Simulation summary

Calculations on hexagonal Te2Se (P6_3mc) (-1.5% uniaxial strain along [0001]) with HSE06+D3 yield a volume of 29.8 Å³/atom.
With r²SCAN, we obtain for tetragonal indium gallium nitride (In3Ga2N5) (I-4m2) a volume of 13.8 Å³/atom.
Calculations on hexagonal ferrous oxide (P6_3/mmc) with GGA-PBEsol yield a density of states within about 0.2 eV of the Fermi level of 0.514 states/eV per atom, a mean Fermi velocity of 2.171 10⁵ m/s and a spin polarisation near the Fermi level of -95.18 %.
With LDA, we obtain for tetragonal beryllium magnesium sulfide (BeMg3S4) (I-42m) an electron effective mass of 0.44 m_e.
Calculations on trigonal Mn3ZnSeTe3 (P3m1) with LDA yield a theoretical band gap of 0.00 eV.
With GGA-PBEsol, we obtain for tetragonal intermetallic CrPd6Zn (P4/mmm) (spins 120° spiral) a mean distance to the nearest neighbour of 2.695 Å.
Calculations on tetragonal Ca3PBrCl2 (P4/mmm) with HSE yield a volume of 27.4 Å³/atom.
With HSE, we obtain for monoclinic magnesium tin cadmium selenide (Mg2SnCdSe4) (C2/m) a theoretical band gap of 0.80 eV.
Calculations on La2CCl2 (P-3m1) (on the lattice of Gd2CCl2) with TASK yield a hole mass (harmonic mean over directions) of 1.955 m_e.
Calculations on orthorhombic manganese iron boride (MnFe3B4) (Pmm2) with r²SCAN (remark: doubtful) yield a volume of 8.2 Å³/atom.
With GGA-PBEsol, we obtain for rhombohedral intermetallic Ti7Sn4 (R-3m) a volume of 18.4 Å³/atom.
Calculations on monoclinic YLuH2O2S2 (Pm) with HSE06+BSE (remark: doubtful) yield a binding energy of the lowest direct exciton of 0.535 eV and a refractive index at 589 nm with excitons of 2.325.
With MACE-MPA-0 (machine-learned potential), we obtain for orthorhombic La3SiN (Cmcm) (remark: doubtful: it relaxed to a cell whose proportions differ from the given one's by over 8%) a bulk modulus of 56 GPa.
Calculations on orthorhombic Sn2Si4C5Ge (Pmm2) with r²SCAN yield a longest distance from Ge to its first shell of neighbours of 2.445 Å.
With SevenNet-l3i5 (machine-learned potential), we obtain for trigonal LaPtSbO6 (P312) a volume of 14.3 Å³/atom.
With GW (G0W0@r²SCAN), we obtain for orthorhombic copper cadmium gallium sulfide (CuCd2GaS4) (Pmn2_1) (on the lattice of CuCd2GaSe4) a theoretical band gap of 0.94 eV.